Calculated properties

| crystal | space group | case | method | remark | surface energy γ [J/m²] |
|---|---|---|---|---|---|
| C2TeY4(11-20) surface | R-3m, rhombohedral | 7.4 Å thick | HSE06 | doubtful: it includes the strain energy of another functional's geometry | 0.97 |
| RuIrO4 (ruthenium iridium oxide) | I4_1md, tetragonal | (100)-oriented surface, 9.5 Å thick | LDA | doubtful: it includes the strain energy of another functional's geometry | 1.98 |
| Ge2La2OY2(100) surface | I4/mmm, tetragonal | 9.1 Å thick | MACE-MPA-0 (machine-learned potential) | - | 0.87 |
| CHf2N2Nb(110) surface | I4mm, tetragonal | 11.2 Å thick | r²SCAN+SOC | doubtful: it includes the strain energy of another functional's geometry | 1.60 |